Simulation summary

Crystal  Symmetry  System  Method  Remark  Result
zinc-blende SiGe  F-43m  interstitial C, an ordered alloy, net spin 0 μB at charge 0 and 1 μB at charge -1  r²SCAN + one-dimensional multiphonon theory with HSE06 coupling  from an extrapolated curve; other routes probably dominate; such values missed their lab check badly, and real capture can be far faster  hole capture cross section by direct multiphonon emission at 300 K for the defect in charge state -1 1.7e-19 cm²
P2 adsorbed on Si-terminated PtSi(011) (axes b < a < c)  -  -  rev-vdW-DF2  -  shortest P–Si bond length between adsorbate and surface 2.22 angstrom; shortest P–Pt bond length between adsorbate and surface 2.53 angstrom; d_P–P of the adsorbed species 2.30 angstrom
single Ru impurity in organosilicate low-k glass (SiCOH) with one methyl group for each three Si  -  charge state -1, E_F at midgap, averaged over the lowest-energy site of each cell  PBEsol on r²SCAN geometries  not checked against measurements; the glass is a bond-switching model  formation energy in the Ru-rich limit (bulk Ru reference) 6.29 eV; solution energy relative to a free Ru atom -1.47 eV
ZnInGaO4 (indium gallium zinc oxide)  R3m  point defect Ce_In  HSE06  less sure for a partly filled d or f shell; the host's gap may be too narrow; not checked against measurements  (+/0) thermodynamic transition level above the valence band edge 2.70 eV; (+/0) thermodynamic transition level below the conduction band edge 0.34 eV